Calculated properties

When the ligand transfer F* + Al(CH3)3 → CH3* + AlF(CH3)2, which hands CH3 to a top Hf atom (originally bonded to 5 F and 3 O; already with 1 CH3 in place of as many F) on m-HfO2(-111) fluorinated to 18.3 F per nm² (periodic surface cell, 1.31 nm² in area) is calculated with ωB97M-V//r²SCAN+rVV10 (remark: r2SCAN+rVV10 missed its lab check on barriers; a higher saddle may lie on the way; a surface atom is also pulled from its site; the product has a lower form; the starting surface has a lower form; the surface is metastable, as it has a lower form), the overall activation energy with desorption included, taken as the largest climb from any state to a later one is 2.65 eV.

We ran HSE06-D3(BJ)//r²SCAN+rVV10 on the etch step (*O)3Si(OH) + HF(g) + HF(g) → (*O)2SiF(OH) + *OH + HF(g) (HF breaking the Si-O back bond, with a second HF as the proton's relay) on SiO2 (amorphous) with 2.1 × 10¹⁴ OSiMe3/cm² and 2.1 × 10¹⁴ OH/cm² (initial coordination shell of the reacting Si: 4 O at 1.60, 1.61, 1.62 and 1.65 Å, scissile bond 1.60 Å, supercell area 1.45 nm²) (remark: r2SCAN+rVV10 missed its lab check on barriers; a better way to the gas may need less; a higher saddle may lie on the way; one patch of a glass that a learned potential made; one site of one small amorphous model) and found that its effective barrier (largest energy rise from an earlier to a later state along the pathway, including desorption) is 1.59 eV.

When the ligand transfer F* + In(CH3)3 → CH3* + InF(CH3)2, which hands CH3 to a top Zn atom (originally bonded to 4 F and 1 O) on fluorinated wurtzite ZnO(10-10), with 11.9 F per nm² (1.34 nm² cell) is calculated with r²SCAN+rVV10 (remark: this method missed its lab check on barriers; a higher saddle may lie on the way; a more strongly bound state lies off this path; the barrier may be largely the molecule's release from another site; the surface is metastable, as it has a lower form), the overall activation energy with desorption included, taken as the largest climb from any state to a later one is 1.67 eV.

We ran RPBE//r²SCAN+rVV10 on the reaction Hf-N-H* + Si2Cl6 → Hf-N-Si(SiCl3)Cl2* + HCl (next cycle's ligand exchange; following N-H* + HfCl4 → N-HfCl3* + HCl and then N-HfCl3* + NH3 → N-HfCl2(NH2)* + HCl and then N-HfCl2(NH2)* + NH3 → N-HfCl(NH2)2* + HCl and then N-HfCl(NH2)2* + NH3 → N-Hf(NH2)3* + HCl; the grafted Hf is bonded to one N and two NH2 of the surface; SiCl3 = trichlorosilyl) on β-Si3N4(0001) with mixed NH2 (6.0 per nm²) and NH (6.0 per nm²) termination (slab model with a 1.50 nm² lateral cell) (remark: r2SCAN+rVV10 missed its lab check on barriers; a higher saddle may lie on the way; a lower path may exist; the path ends above the lowest product, and the step's own rise may be far lower) and found that its overall reaction barrier, maximum energy rise from any state to a subsequent state, including product desorption is 0.67 eV.

When F diffusing outward at the Si-terminated (112) surface of WSi2 (tetragonal) (F_sub → F_ads between lowest-energy sites, starting depth ≤ 2.15 Å, weakest-bound of 4 adatoms per cell (4.8 nm⁻²), the rest coadsorbed) is calculated with RPBE on rescaled rev-vdW-DF2 geometries (remark: not checked against measurements; a host atom moved far off its site; the saddle leads to a state with another adatom moved), the ZPE-uncorrected overall barrier is 0.94 eV.

We ran r²SCAN+rVV10 on rescaled rev-vdW-DF2 geometries on F diffusion into the Al-terminated NiAl(100) surface (most weakly bound atom of a 4.5 atoms/nm² F adlayer (3 per cell), the rest remaining adsorbed, from its most stable subsurface site within 2.15 Å of the surface to its most stable site at a depth of 2.15–4.3 Å) (remark: not checked against measurements; metastable, as a structure with another adatom moved lies lower) and found that its ZPE-uncorrected overall barrier is 1.15 eV.

When inward diffusive transport of fluorine at the aluminum termination of θ-CuAl2(001) (most weakly bound atom of a 9.6 atoms/nm² F adlayer (7 per cell), the rest remaining adsorbed, from its most stable subsurface site within 2.15 Å of the surface to its most stable site at a depth of 2.15–5 Å) is calculated with BEEF-vdW on rescaled rev-vdW-DF2 geometries (remark: not checked against measurements; the layer reconstructs the surface, and other reconstructions may be lower; a whole plane shifted sideways, so it may depend on the slab's size; metastable, as a structure with a displaced host atom lies lower; a lower minimum on the outer side makes the barrier from there higher; the saddle leads to a state with a displaced host atom), the ZPE-uncorrected overall barrier is 0.59 eV.

We ran rev-vdW-DF2//r²SCAN+rVV10 on the ligand transfer F* + GaCl3 → Cl* + GaFCl2, which hands Cl to a top Al atom (originally bonded to 2 O and 2 F) on fluorinated alpha-Al2O3(0001), 10.2 F/nm² (periodic surface cell, 1.37 nm² in area) (remark: r2SCAN+rVV10 missed its lab check on barriers; a higher saddle may lie on the way; a more strongly bound state lies off this path; the starting site has a lower form) and found that its overall activation energy with desorption included, taken as the largest climb from any state to a later one is 1.45 eV.

We ran RPBE//r²SCAN+rVV10 on the reaction Ge-H* + Hf(NEtMe)4 → Ge-NEtMe* + HfH(NEtMe)3 (ligand's swap with surface hydrogen) on Ge(100)-(2×1), with one H on each dimer atom (1.28 nm² cell) (remark: not checked against measurements) and found that its overall reaction barrier, maximum energy rise from any state to a subsequent state, including product desorption is 2.43 eV.

When H out-diffusion at the Pd(111) surface (H_sub → H_ads between lowest-energy sites, starting depth ≤ 2.15 Å, weakest-bound of 9 adatoms per cell (15.1 nm⁻²), the rest coadsorbed) is calculated with BEEF-vdW on rescaled rev-vdW-DF2 geometries (remark: not checked against measurements), the ZPE-uncorrected overall barrier is 0.09 eV.

We ran rev-vdW-DF2 on inward migration of atomic boron at the (110) surface of tungsten (1.8 B atoms/nm², from the lowest-energy site within 2.15 Å below the surface to the lowest-energy site at a depth of 2.15–4.3 Å) (remark: not checked against measurements) and found that its ZPE-uncorrected overall barrier is 2.60 eV, its barrier zero-point correction ΔZPE is -0.03 eV and its frequency factor at 300 °C is 8.6e+12 s⁻¹.

When the ligand transfer F* + HI → I* + HF, which hands I to a top Al atom (originally bonded to 5 F) on (11-20) surface of α-AlF3 (periodic surface cell, 1.39 nm² in area) is calculated with r²SCAN+rVV10 (remark: this method missed its lab check on barriers; a more strongly bound state lies off this path), the overall activation energy with desorption included, taken as the largest climb from any state to a later one is 1.09 eV.